Simulation summary

r²SCAN run on AlCuRhSc in F-43m, no. 216 finished: 3p-projected electron count per Al site in the occupied bands = 2.5, centroid of the occupied Al 3p PDOS (EF = 0) = -3.17 eV
r2SCAN+rVV10 run on AmCl3·6H2O in P2/c, no. 13 finished: 1s-projected electron count per H site in the occupied bands = 0.4, band center ε_1s − E_VBM of occupied H states = -8.02 eV, 3p-projected electron count per Cl site in the occupied bands = 5.5, band center ε_3p − E_VBM of occupied Cl states = -2.38 eV
r2SCAN+rVV10 run on C18H32CuN2O16 in P-1, no. 2 finished: 2p-projected electron count per N site in the occupied bands = 3.5, band center ε_2p − E_VBM of occupied N states = -7.24 eV, 1s-projected electron count per H site in the occupied bands = 0.5, band center ε_1s − E_VBM of occupied H states = -6.46 eV, 3d-projected electron count per Cu site in the occupied bands = 9.2, band center ε_3d − E_VBM of occupied Cu states = -1.88 eV
r²SCAN run on Sr2Sn(OH)8 in P21/c finished: 1s-projected electron count per H site in the occupied bands = 0.3, band center ε_1s − E_VBM of occupied H states = -4.85 eV
r2SCAN+U run on Ir2NiF9 in P321, no. 150 finished: 3d-projected electron count per Ni site in the occupied bands = 8.1, centroid of the occupied Ni 3d PDOS (EF = 0) = -3.81 eV, 5d-projected electron count per Ir site in the occupied bands = 6.7, centroid of the occupied Ir 5d PDOS (EF = 0) = -2.73 eV, 2p-projected electron count per F site in the occupied bands = 5.6, centroid of the occupied F 2p PDOS (EF = 0) = -5.32 eV
r²SCAN run on InAu4Ag5 in C2/m, no. 12 finished: 5p-projected electron count per In site in the occupied bands = 2.5, centroid of the occupied In 5p PDOS (EF = 0) = -3.89 eV
r²SCAN run on double perovskite TaGaSr2O6 in Fm-3m, no. 225 finished: 2p-projected electron count per O site in the occupied bands = 5.1, band center ε_2p − E_VBM of occupied O states = -2.15 eV
r2SCAN+rVV10 run on Al2EuCl8 in P2/c, no. 13 finished: 3p-projected electron count per Cl site in the occupied bands = 5.4, band center ε_3p − E_VBM of occupied Cl states = -5.31 eV
r²SCAN run on SnNi2Hf2 in P42/mnm, no. 136 finished: 5p-projected electron count per Sn site in the occupied bands = 3.0, centroid of the occupied Sn 5p PDOS (EF = 0) = -3.66 eV
r²SCAN run on LaAuOTe in Cmme finished: 2p-projected electron count per O site in the occupied bands = 4.7, band center ε_2p − E_VBM of occupied O states = -3.98 eV, 5s-projected electron count per Te site in the occupied bands = 1.7, band center ε_5s − E_VBM of occupied Te states = -11.55 eV, 5p-projected electron count per Te site in the occupied bands = 4.6, band center ε_5p − E_VBM of occupied Te states = -2.79 eV
r²SCAN run on bradleyite (Na3MgCO7P) finished: 2p-projected electron count per C site in the occupied bands = 1.4, band center ε_2p − E_VBM of occupied C states = -5.73 eV, 3p-projected electron count per P site in the occupied bands = 1.1, band center ε_3p − E_VBM of occupied P states = -4.69 eV, 2p-projected electron count per O site in the occupied bands = 5.1, band center ε_2p − E_VBM of occupied O states = -2.57 eV
r2SCAN+U run on KCrSnO4 in Pm finished: 3p-projected electron count per K site in the occupied bands = 6.0, band center ε_3p − E_VBM of occupied K states = -12.54 eV, 3d-projected electron count per Cr site in the occupied bands = 4.1, band center ε_3d − E_VBM of occupied Cr states = -1.78 eV, 5s-projected electron count per Sn site in the occupied bands = 0.7, band center ε_5s − E_VBM of occupied Sn states = -6.54 eV
r²SCAN run on In4Mg4Ba3 in Immm, no. 71 finished: 5p-projected electron count per Ba site in the occupied bands = 6.0, centroid of the occupied Ba 5p PDOS (EF = 0) = -13.77 eV, 5s-projected electron count per In site in the occupied bands = 1.6, centroid of the occupied In 5s PDOS (EF = 0) = -5.20 eV, 5p-projected electron count per In site in the occupied bands = 3.3, centroid of the occupied In 5p PDOS (EF = 0) = -1.25 eV
r²SCAN run on AuVTi2 in Ama2, no. 40 finished: 3d-projected electron count per Ti site in the occupied bands = 3.0, centroid of the occupied Ti 3d PDOS (EF = 0) = -1.42 eV, 3d-projected electron count per V site in the occupied bands = 3.9, centroid of the occupied V 3d PDOS (EF = 0) = -1.36 eV, 5d-projected electron count per Au site in the occupied bands = 9.4, centroid of the occupied Au 5d PDOS (EF = 0) = -5.66 eV
r²SCAN run on Zn3CuIr2 in Cmmm, no. 65 finished: 5d-projected electron count per Ir site in the occupied bands = 8.5, centroid of the occupied Ir 5d PDOS (EF = 0) = -2.64 eV, 3d-projected electron count per Cu site in the occupied bands = 9.8, centroid of the occupied Cu 3d PDOS (EF = 0) = -3.25 eV, 3d-projected electron count per Zn site in the occupied bands = 10, centroid of the occupied Zn 3d PDOS (EF = 0) = -7.32 eV
r2SCAN+rVV10 run on SrAg2SnSe2S2 in C2 finished: 4d-projected electron count per Ag site in the occupied bands = 9.8, band center ε_4d − E_VBM of occupied Ag states = -4.48 eV, 5s-projected electron count per Sn site in the occupied bands = 1.2, band center ε_5s − E_VBM of occupied Sn states = -9.73 eV, 5p-projected electron count per Sn site in the occupied bands = 2.0, 4p-projected electron count per Se site in the occupied bands = 4.8
r²SCAN run on TaMoRh6 in P4/mmm finished: 5d-projected electron count per Ta site in the occupied bands = 3.7, centroid of the occupied Ta 5d PDOS (EF = 0) = -3.56 eV, 4d-projected electron count per Mo site in the occupied bands = 5.0, centroid of the occupied Mo 4d PDOS (EF = 0) = -3.54 eV, 4d-projected electron count per Rh site in the occupied bands = 8.2, centroid of the occupied Rh 4d PDOS (EF = 0) = -3.30 eV
r2SCAN+rVV10 run on AgSbS2 in P21/m finished: 4d-projected electron count per Ag site in the occupied bands = 9.8, band center ε_4d − E_VBM of occupied Ag states = -3.82 eV, 5s-projected electron count per Sb site in the occupied bands = 1.8, band center ε_5s − E_VBM of occupied Sb states = -8.61 eV, 5p-projected electron count per Sb site in the occupied bands = 2.4, 3p-projected electron count per S site in the occupied bands = 4.7
r2SCAN+rVV10 run on IrTe2 in C2, no. 5 finished: 5d-projected electron count per Ir site in the occupied bands = 8.1, centroid of the occupied Ir 5d PDOS (EF = 0) = -2.96 eV, 5s-projected electron count per Te site in the occupied bands = 1.9, centroid of the occupied Te 5s PDOS (EF = 0) = -11.72 eV, 5p-projected electron count per Te site in the occupied bands = 4.0, centroid of the occupied Te 5p PDOS (EF = 0) = -3.61 eV
r²SCAN run on YCu2GaAl in P4/nmm finished: 4d-projected electron count per Y site in the occupied bands = 2.1, centroid of the occupied Y 4d PDOS (EF = 0) = -2.21 eV, 3d-projected electron count per Cu site in the occupied bands = 9.7, centroid of the occupied Cu 3d PDOS (EF = 0) = -3.45 eV, 4s-projected electron count per Ga site in the occupied bands = 1.3, centroid of the occupied Ga 4s PDOS (EF = 0) = -6.69 eV
r²SCAN run on SnGa2Ti5 in I4/mcm, no. 140 finished: 5s-projected electron count per Sn site in the occupied bands = 1.4, centroid of the occupied Sn 5s PDOS (EF = 0) = -8.21 eV, 5p-projected electron count per Sn site in the occupied bands = 3.3, centroid of the occupied Sn 5p PDOS (EF = 0) = -2.89 eV
r2SCAN+rVV10 run on SnBaRb2Te4 in I-42m, no. 121 finished: 4p-projected electron count per Rb site in the occupied bands = 6.0, band center ε_4p − E_VBM of occupied Rb states = -10.72 eV, 5p-projected electron count per Ba site in the occupied bands = 6.0, band center ε_5p − E_VBM of occupied Ba states = -13.05 eV, 5s-projected electron count per Sn site in the occupied bands = 1.4, band center ε_5s − E_VBM of occupied Sn states = -7.25 eV
r²SCAN run on Sc5Mo in Cm finished: 3d-projected electron count per Sc site in the occupied bands = 1.8, centroid of the occupied Sc 3d PDOS (EF = 0) = -1.01 eV, 4d-projected electron count per Mo site in the occupied bands = 5.7, centroid of the occupied Mo 4d PDOS (EF = 0) = -1.22 eV
r²SCAN run on HfBa2F8 in Pnma, no. 62 finished: 5p-projected electron count per Ba site in the occupied bands = 5.9, band center ε_5p − E_VBM of occupied Ba states = -8.41 eV, 5d-projected electron count per Hf site in the occupied bands = 1.4, band center ε_5d − E_VBM of occupied Hf states = -2.71 eV, 2p-projected electron count per F site in the occupied bands = 5.7, band center ε_2p − E_VBM of occupied F states = -1.43 eV
r²SCAN run on CaRhTeO6 in P-31c finished: 2p-projected electron count per O site in the occupied bands = 5.0, band center ε_2p − E_VBM of occupied O states = -3.50 eV
r2SCAN+rVV10 run on C6HCl4NO2 in P-1 finished: 2p-projected electron count per N site in the occupied bands = 1.8, band center ε_2p − E_VBM of occupied N states = -8.21 eV, 3p-projected electron count per Cl site in the occupied bands = 5.0, band center ε_3p − E_VBM of occupied Cl states = -3.19 eV
r²SCAN run on Pt3IrZr2Si4 in P-4m2, no. 115 finished: 3p-projected electron count per Si site in the occupied bands = 2.9, centroid of the occupied Si 3p PDOS (EF = 0) = -4.81 eV
r²SCAN run on Sn7In2Ba3 in R-3m, no. 166 finished: 5p-projected electron count per Ba site in the occupied bands = 6.0, centroid of the occupied Ba 5p PDOS (EF = 0) = -14.57 eV, 5s-projected electron count per In site in the occupied bands = 1.4, centroid of the occupied In 5s PDOS (EF = 0) = -4.84 eV, 5p-projected electron count per In site in the occupied bands = 1.9, centroid of the occupied In 5p PDOS (EF = 0) = -3.82 eV
r²SCAN run on PbRbCs2F6 in R-3m, no. 166 finished: 6p-projected electron count per Pb site in the occupied bands = 0.7, band center ε_6p − E_VBM of occupied Pb states = -4.14 eV, 2p-projected electron count per F site in the occupied bands = 5.7, band center ε_2p − E_VBM of occupied F states = -3.05 eV
r²SCAN run on Ga5MnHf in P4/mmm, no. 123 finished: 4p-projected electron count per Ga site in the occupied bands = 2.1, centroid of the occupied Ga 4p PDOS (EF = 0) = -4.00 eV
r²SCAN run on Sn2LaSr in Pmc21, no. 26 finished: 5p-projected electron count per Sn site in the occupied bands = 3.1, centroid of the occupied Sn 5p PDOS (EF = 0) = -2.13 eV
r²SCAN run on Dy2SmLi3Se6 in C2/m, no. 12 finished: 5d-projected electron count per Sm site in the occupied bands = 1.9, 5d-projected electron count per Dy site in the occupied bands = 1.8, 4p-projected electron count per Se site in the occupied bands = 4.9, band center ε_4p − E_VBM of occupied Se states = -1.85 eV